- CaNd8S9F8 (Amm2): r²SCAN (remark: 4f moments left out) magnetic moment per atom 0.00 μ_B/atom
- CsTaNbS4 (P21/m): r²SCAN magnetic moment per atom 0.00 μ_B/atom
- La2HfTe5 (C2/m): r2SCAN+rVV10 magnetic moment per atom 0.00 μ_B/atom
- WGe2 (I4/mmm): r2SCAN+rVV10 magnetic moment per atom 0.00 μ_B/atom
- La3Tl5 (Cmcm): r²SCAN magnetic moment per atom 0.00 μ_B/atom
- BaSi4O9 (P-6c2): GGA-PBEsol magnetic moment per atom 0.00 μ_B/atom
- BaCdOSe (P63mc): r2SCAN+rVV10 magnetic moment per atom 0.00 μ_B/atom
- Hf2Sb3Te (P4/nmm): r2SCAN+rVV10 magnetic moment per atom 0.00 μ_B/atom
- MoIrPd (P2/m): r²SCAN magnetic moment per atom 0.00 μ_B/atom
- EuBeAsF (R-3m): r²SCAN magnetic moment per atom 1.75 μ_B/atom
- RbMoO2(AsO4) (Fddd): r²SCAN magnetic moment per atom 0.00 μ_B/atom
- KHg2(SO3)Cl3 (Cmc21): HSE06+D3 magnetic moment per atom 0.00 μ_B/atom
- CrSi2 (I4/mmm): GGA-PBE magnetic moment per atom 0.00 μ_B/atom
- ThCo2B2C (I4/mmm): r²SCAN magnetic moment per atom 0.00 μ_B/atom
- paralaurionite (Pb(OH)Cl): r2SCAN+rVV10 magnetic moment per atom 0.00 μ_B/atom
- BiMg2VO6 (Cmcm): r²SCAN magnetic moment per atom 0.00 μ_B/atom
- Nb2WO6(SeO3)2 (C2): HSE06+D3 magnetic moment per atom 0.00 μ_B/atom
- Lu3CoGa5 (P-62m): r²SCAN magnetic moment per atom 0.00 μ_B/atom
- Li4SnS4 (I-42m): r2SCAN+rVV10 magnetic moment per atom 0.00 μ_B/atom
- UMoO4F4 (P321): r2SCAN+rVV10 magnetic moment per atom 0.00 μ_B/atom
- AgPo2Br (P21/c): r2SCAN+rVV10 magnetic moment per atom 0.00 μ_B/atom
- La2PO2 (Cmce): r²SCAN magnetic moment per atom 0.00 μ_B/atom
- LiSrCuSe2 (Pnma): r2SCAN+rVV10 magnetic moment per atom 0.00 μ_B/atom
- Ti8N5 (P-4m2): r²SCAN magnetic moment per atom 0.00 μ_B/atom
- AcPd2B (Cmcm): r²SCAN magnetic moment per atom 0.00 μ_B/atom
- HoPdCu4 (F-43m): r²SCAN (remark: 4f moments left out) magnetic moment per atom 0.00 μ_B/atom
- La4Th2C3 (P-3m1): r2SCAN+rVV10 magnetic moment per atom 0.09 μ_B/atom
- Mg3Rh8Tl4Sn3 (P4/mmm): r²SCAN magnetic moment per atom 0.00 μ_B/atom
- Ti2CuAl5 (P4/mmm): r²SCAN magnetic moment per atom 0.00 μ_B/atom
- rock-salt SrO (Fm-3m): r2SCAN+rVV10 magnetic moment per atom 0.00 μ_B/atom
- PbTaS2 (P63/mmc): r²SCAN magnetic moment per atom 0.00 μ_B/atom
- LiRh2Ge (Fm-3m): GGA-PBEsol magnetic moment per atom 0.00 μ_B/atom